Calculated properties

trigonal Cd2Ag2Sr3P4 (space group P-3m1)
functional: PET-OMat-S (machine-learned potential)
V/N: 24.1 A^3/atom

monoclinic ordered LaLuS2Te0.5Se0.5 (space group C2)
functional: PBEsol
remark: doubtful
directionally averaged hole effective mass (harmonic mean): 0.850 m_e